formula	symmetry	functional	remark	net magnetic moment [μB/atom]
FePt2Ni	#123	DFT (PBE)	-	1.17
MoSn3S8	#166	DFT (r2SCAN)	not the ground state	0.17